HSE06 run on bixbyite indium sesquioxide, Nb_In center, substitutional on Wyckoff letter d (multiplicity 24), surrounded by 6 oxygen atoms averaging 2.19 Å away finished: shortest Nb–O bond length, q = +2 = 1.94 Å, off-center distance of the Nb dopant, charge state +2 = 0.03 Å
DD-RSH-CAM run on Aurivillius-phase strontium bismuth tantalum oxide [Cmc2₁], Nb_Bi center finished: shortest Nb–O bond length, q = +2 = 1.77 Å, off-center distance of the Nb dopant, charge state +2 = 0.48 Å, shortest Nb–O bond length, q = +1 = 1.89 Å, off-center distance of the Nb dopant, charge state +1 = 0.28 Å
HSE06 run on anatase titanium(IV) oxide [I4₁/amd], Nb_Ti center finished: shortest Nb–O bond length, q = +1 = 1.94 Å, off-center distance of the Nb dopant, charge state +1 = 0.00 Å
r²SCAN run on α-quartz silicon(IV) oxide [P3₂21], Nb_Si center finished: shortest Nb–O bond length, q = -2 = 1.83 Å, off-center distance of the Nb dopant, charge state -2 = 0.67 Å